DFT results

[HSE06 on r2SCAN geometries] amorphous InGaZnO4 (a-InGaZnO4), In atom (neighbours O at 2.05, 2.09, 2.19 and 2.20 Å; nearest metal Zn at 3.05 Å; 4.39 Å from the defect) at an O vacancy (charge +1; the missing O was bonded to 2 In, 1 Ga and 1 Zn; nearest metals Zn at 2.2 Å, In at 2.2 Å, In at 2.4 Å, Ga at 2.8 Å and Zn at 3.2 Å) (remark: a learned potential made the glass; it may ionize in a larger cell; this form is never the stable one in HSE06): s contribution to the local spin moment in the PAW sphere = 0.005 electrons, p contribution to the atom's net spin in its projector augmented-wave (PAW) sphere = 0.002 electrons, on-site d spin population (PAW sphere) = 0.001 electrons